{"compound": "dissociation of adsorbed HCHO into adsorbed HCO and H on Br-precovered Mo(110) (6.2 Br atoms per nm²)", "system": "A = 1.12 nm²", "method": "optB88-vdW//rev-vdW-DF2", "remark": "the same calculation in rev-vdW-DF2 missed its lab check on clean surfaces' barriers; any barrier to entering the layer is left out", "transition-state level on the energy profile, with the gas-phase reactant as zero [eV]": -1.34}